Calculated properties

r²SCAN gives interstitial Ca in zinc-blende SiGe (space group F-43m) (an ordered alloy, in the lowest form on its migration path) (remark: not checked against measurements) an isotropic principal value of the elastic dipole (positive if it expands the crystal) (charge +2, Fermi level at the valence band top) of 14.6 eV.